DFT results

## Hf2MgZr3 in P4/mmm
DFT-r2SCAN results
shear elastic modulus: 38.6 GPa
Young's modulus E: 99.1 GPa
Poisson's ratio (μ): 0.29
D_calc: 7.88 g/cc
B: 74.8 GPa
universal anisotropy index A^U: 2.1

## CuF4Sr in Cmc21
DFT-r2SCAN results
E(VB) − E(VB−1) in the spin channel of the valence-band maximum: 0.00 eV

## Zr5Si2Te in I4/mcm
DFT-r2SCAN results
interband part of Im ε(ω) at a photon energy of 3 eV: 13
interband part of Im ε(ω) at a photon energy of 5 eV: 9.6

## SiTiY in Pnma
DFT-r2SCAN results
saturation magnetization: 0.35 T
spin polarization P at the Fermi energy: -3 %